* ScPt3Al2 (P63/mmc, No. 194), (10-10) facet, slab thickness = 3.7 Å: r2SCAN average nearest-neighbor distance ⟨dNN⟩ 2.486 Å, vertical distance between the film's topmost and bottommost nuclei 2.256 Å, shortest interatomic distance d_min 2.411 Å
* Y2NiGe, (010) surface slab, approximately 8 Å thick, indexed in the ordered unit cell, with Pt on the outermost Ni sites: PBEsol average nearest-neighbor distance ⟨dNN⟩ 2.668 Å, z_max − z_min of the atomic positions 6.181 Å, distance from a substituent to the closest unsubstituted atom of the slab 2.736 Å
* rocksalt YSb, (001) facet, slab thickness = 9.2 Å: r2SCAN average nearest-neighbor distance ⟨dNN⟩ 3.054 Å, vertical distance between the film's topmost and bottommost nuclei 6.383 Å, shortest interatomic distance d_min 2.998 Å
* Ca2AuGa (Amm2, No. 38), (010) facet, slab thickness = 6.1 Å: r2SCAN average nearest-neighbor distance ⟨dNN⟩ 2.844 Å, vertical distance between the film's topmost and bottommost nuclei 4.172 Å, shortest interatomic distance d_min 2.584 Å
* MnCo5Zn2 (I4/mmm, No. 139), (100) facet, slab thickness = 10.0 Å: PBEsol average nearest-neighbor distance ⟨dNN⟩ 2.369 Å, vertical distance between the film's topmost and bottommost nuclei 8.344 Å, shortest interatomic distance d_min 2.295 Å
* PdCd, (110) surface slab, ~11 Å thick, outermost Cd replaced by Zn: PBEsol average nearest-neighbor distance ⟨dNN⟩ 2.693 Å, z_max − z_min of the atomic positions 8.140 Å, distance from a substituent to the closest unsubstituted atom of the slab 2.635 Å
* Ti6BP2 (P-62m), (10-10) surface, 5.6 Å film: r2SCAN average nearest-neighbor distance ⟨dNN⟩ 2.423 Å, vertical distance between the film's topmost and bottommost nuclei 4.110 Å, shortest interatomic distance d_min 2.326 Å
* Y2CuGe6 (Amm2), (010) surface, 4.0 Å film: PBEsol average nearest-neighbor distance ⟨dNN⟩ 2.547 Å, vertical distance between the film's topmost and bottommost nuclei 3.527 Å, shortest interatomic distance d_min 2.375 Å
* BaSn2O3 (C2/c, No. 15), (110) facet, slab thickness = 10.0 Å: HSE06 average nearest-neighbor distance ⟨dNN⟩ 2.134 Å, vertical distance between the film's topmost and bottommost nuclei 9.160 Å, shortest interatomic distance d_min 1.956 Å
* Sr2Au2Sb (Immm, No. 71), (010) facet, slab thickness = 9.9 Å: r2SCAN average nearest-neighbor distance ⟨dNN⟩ 2.997 Å, vertical distance between the film's topmost and bottommost nuclei 9.541 Å, shortest interatomic distance d_min 2.727 Å
* Ca5RhPd4 (P4/mmm, No. 123), (110) facet, slab thickness = 5.0 Å: r2SCAN average nearest-neighbor distance ⟨dNN⟩ 2.788 Å, vertical distance between the film's topmost and bottommost nuclei 3.079 Å, shortest interatomic distance d_min 2.676 Å
* KBr3 (R-3m, No. 166), (11-20) facet, slab thickness = 10.6 Å: HSE06 average nearest-neighbor distance ⟨dNN⟩ 2.727 Å, vertical distance between the film's topmost and bottommost nuclei 8.204 Å, shortest interatomic distance d_min 2.533 Å
* Ti5Sb3 (I4/mcm, No. 140), (101) facet, slab thickness = 12.0 Å: r2SCAN average nearest-neighbor distance ⟨dNN⟩ 2.748 Å, vertical distance between the film's topmost and bottommost nuclei 10.61 Å, shortest interatomic distance d_min 2.680 Å
* Ca4InSb (P4/mmm, No. 123), (101) facet, slab thickness = 12.9 Å: r2SCAN average nearest-neighbor distance ⟨dNN⟩ 3.213 Å, vertical distance between the film's topmost and bottommost nuclei 10.80 Å, shortest interatomic distance d_min 3.136 Å
* Y2Au2Bi (P4/mbm, No. 127), (100) facet, slab thickness = 11.8 Å: r2SCAN average nearest-neighbor distance ⟨dNN⟩ 2.956 Å, vertical distance between the film's topmost and bottommost nuclei 10.25 Å, shortest interatomic distance d_min 2.847 Å
* CrFe3Sb4 (P-3m1, No. 164), (10-10) facet, slab thickness = 10.2 Å: PBEsol average nearest-neighbor distance ⟨dNN⟩ 2.528 Å, vertical distance between the film's topmost and bottommost nuclei 9.054 Å, shortest interatomic distance d_min 2.401 Å